DFT results

amorphous SiO$_2$ film surface with an areal OH density of 4.1/nm², reaction C4H10O3P* + H* → BuPO3H2 at a full inhibitor layer of butylphosphonic acid (bound by BuPO3H2 + OH* → PC4H10O3* + H2O; 3.4 per nm²), 1.45 nm² supercell by transition-state theory on ωB97M-V//r²SCAN+rVV10 (remark: r2SCAN+rVV10 missed its lab check on layers' densities and losses; one patch of a glass that a learned potential made; other bonds change too; the slab has a lower form) -> log10(k$_{rev}$/s⁻¹) at 250 °C 0.2, Arrhenius-form activation energy for release of the gaseous product from the surface at 250 °C 2.73 eV, log10(k$_{des}$/s⁻¹) of the gaseous product at 250 °C -5.8
clean tungsten (110) surface, reaction HfCp2Me2 → Hf(C5H5)2Me* + Me* (HfCp2Me2 = bis(cyclopentadienyl)dimethylhafnium) at a full inhibitor layer of ethanol (bound by EtOH → C2H5O* + ½ H2; 6.7 per nm²), less one molecule per cell,, supercell area 1.48 nm², p$_{gas}$ = 10 Pa by transition-state theory on rev-vdW-DF2//r²SCAN+rVV10 (remark: not checked against measurements; a product has no bond to the surface, and might desorb; an unconfirmed saddle; the reference layer relaxed to a lower form; with estimated vibrations) -> log10(k$_{rev}$/s⁻¹) at 250 °C 1.1
amorphous HfO2 with 6.7 OH per nm², reaction O-H* + Hf(OtBu)4 → O-Hf(OtBu)3* + tBuOH (Hf(OtBu)4 = tetrakis(tert-butoxo)hafnium) at a full inhibitor layer of (dimethylamino)trimethylsilane (bound by SiMe3(NMe2) + H* → SiC3H9* + C2H7N; 2.5 per nm²), less one molecule per cell,, 1.19 nm² cell, gas at 10 Pa by transition-state theory on rev-vdW-DF2//r²SCAN+rVV10 (remark: not checked against measurements; one patch of a glass that a learned potential made; with estimated vibrations) -> log10(k$_{rev}$/s⁻¹) at 250 °C 12.3, log10 of the fraction of impinging molecules that react at 250 °C -16.4
clean molybdenum (110) surface, reaction MoO2Cl2 → MoO2Cl2* (between the inhibitors) at a full inhibitor layer of trimethoxy(propyl)silane (bound by Si(nPr)(OMe)3 → SiC5H13O2* + CH2O* + ½ H2; 2.0 per nm²), supercell area 1.54 nm², p$_{gas}$ = 10 Pa by transition-state theory on r²SCAN+rVV10 (remark: not checked against measurements; from a constrained structure, not a true saddle; the top may be a constrained point on the way into the layer; with estimated vibrations) -> log10(k$_{rev}$/s⁻¹) at 400 °C -9.4, log10 of the fraction of impinging molecules that react at 400 °C 0.0
bare TiN(100), reaction [CH3O]* + Hf(NMe2)4 → NMe2* + [CH3O]Hf(NMe2)3 (Hf(NMe2)4 = tetrakis(dimethylamido)hafnium) at a full inhibitor layer of trimethoxy(propyl)silane (bound by Si(nPr)(OMe)3 → SiC5H13O2* + CH3O*; 1.7 per nm²), less one molecule per cell,, 1.78 nm² cell, gas at 10 Pa by transition-state theory on r²SCAN+rVV10 (remark: not checked against measurements; from a constrained structure, not a true saddle; in the adsorbed product the ligand only bridges to the surface; its electronic state is in doubt; the constraint may raise the top; the products lie above the transition state; with estimated vibrations) -> log10(k$_{rev}$/s⁻¹) at 250 °C 7.4
bare Ru(0001), reaction Hf(NMe2)4 → C8H23HfN4* + H* (by C-H scission; Hf(NMe2)4 = tetrakis(dimethylamido)hafnium) at a full inhibitor layer of acetic acid (bound by AcOH → C2H3O2* + ½ H2; 7.6 per nm²), less one molecule per cell,, 1.57 nm² cell, gas at 10 Pa by transition-state theory on rev-vdW-DF2//r²SCAN+rVV10 (remark: not checked against measurements; a product has no bond to the surface, and might desorb; an unconfirmed saddle; with estimated vibrations) -> log10(k$_{rev}$/s⁻¹) at 250 °C 10.8
a-Si$_3$N$_4$ with 4.3 NH$_2$/nm² and 4.3 NH/nm², reaction N-H* + Hf(OiPr)4 → N-Hf(OiPr)3* + iPrOH (Hf(OiPr)4 = tetraisopropoxohafnium) at a full inhibitor layer of acetic acid (bound by AcOH + NH2* → C2H3O2* + NH3; 4.3 per nm²), supercell area 1.16 nm², p$_{gas}$ = 10 Pa by transition-state theory on optB88-vdW//r²SCAN+rVV10 (remark: not checked against measurements; its edge-sharing tetrahedra may be unusually reactive; one patch of a glass that a learned potential made; the slab has a lower form; with estimated vibrations) -> log10(k$_{rev}$/s⁻¹) at 250 °C 8.9, log10 of the fraction of impinging molecules that react at 250 °C -13.5